First-principles data

AgNCO [R3m] by HSE06 → calculated widest gap near the Fermi level 3.384 eV, calculated gap between filled and empty levels 3.384 eV
Bi<sub>2</sub>Te<sub>2</sub>O<sub>7</sub> [C2/m, No. 12] by GGA-PBEsol → mean electronic relative permittivity 5.548, long-wavelength refractive index (mean over directions) 2.355
SrTi<sub>4</sub>O<sub>8</sub> [R-3m, No. 166] by HISS+SOC → density of states within about 0.4 eV of the Fermi level 0.170 states/eV per atom
LaY4Au5, (110) film, about 10 Å thick, with Ni for the outermost Au by GGA-PBEsol (remark: doubtful) → density of states within about 0.2 eV of the Fermi level 0.697 states/eV per atom
TaW<sub>2</sub>MoS<sub>8</sub> [Cm, No. 8] by vdW-DF → density of states within about 0.4 eV of the Fermi level 0.261 states/eV per atom
Ti<sub>2</sub>CSb (10-10) [P6<sub>3</sub>/mmc, No. 194], 8.3 Å film by r2SCAN+SOC (remark: doubtful: it includes the strain energy of another functional's geometry) → surface energy 2.23 J/m²
Cd3S2Se [P63mc], (10-10) surface, 10.9 Å film by HSE12s → calculated smallest direct gap 2.205 eV
PuFe3B2 [P6/mmm], La substituting for Pu, 25% La by GGA-PBEsol (remark: doubtful) → density of states within about 0.4 eV of the Fermi level 1.221 states/eV per atom, spin polarisation near the Fermi level 59.57 %, net spin moment of the cell 6.991 μB, largest spin moment on one atom 4.145 μB
WNi7 [P-6m2] by vdW-DF-cx → density of states within about 0.4 eV of the Fermi level 1.282 states/eV per atom
TiTe [Pnma, No. 62], Br on the Te site, 1 in 16 by SevenNet-0 (machine-learned potential) → substitution energy 0.81 eV
ScZrIrAg [F-43m, No. 216], neutral Ir monovacancy, 32-atom cell, from the pure elements by r2SCAN+SOC → formation energy 3.19 eV
MoRu<sub>4</sub>Co<sub>3</sub> [Cmm2, No. 35], neutral Mo-on-Co antisite defect (site 2 of 2), 32-atom cell, from the pure elements by SevenNet-l3i5 (machine-learned potential) → formation energy -0.07 eV
Hf<sub>2</sub>ZrNi (110) [P4/mmm, No. 123], 8.9 Å film by WC → calculated band gap 0.00 eV
Y<sub>5</sub>Pd<sub>4</sub>In [P4/mmm, No. 123], Ca on the Y site (14-fold site), 1 in 20 by PET-MAD-S 1.6 (machine-learned potential) → substitution energy 0.32 eV
Ba2MgAl2As4 [C2/m], (010) surface, 8.1 Å film by HSE12 → calculated band gap 0.89 eV
Sc<sub>4</sub>SbTe<sub>3</sub> [I4/mmm, No. 139] by HSE12s → density of states within about 0.4 eV of the Fermi level 0.493 states/eV per atom